Calculated properties

compound, space group, theory, remark, ΔE_mix vs. Cmc21 BeCd2S3 and Cmc21 ZnCd2S3 [meV per atom]
Cd4ZnBeS6, "Cm, #8", SG4, doubtful: it includes the strain energy of another functional's geometry, 3.689